First-principles data

According to GGA-PBE, wurtzite AlN(11-20) in No. 186 (4.7 Å thick film) has an electron affinity of 3.3 eV. When AlN (wurtzite, P63mc) is measured, the electron affinity is 1.9 eV (298 K). At the HSEsol level, ZnSiN2(11-20) in No. 156 (6.1 Å thick film) shows an electron affinity of 3.6 eV. At the GGA-PBE level, SnTiO4(010) in No. 65 (13.3 Å thick film) shows an electron affinity of 5.4 eV. At the LAK level, a 2D slab of BiSb3Se3Te3 in No. 8 (2 monolayers) (remark: doubtful) shows an electron affinity of 4.0 eV.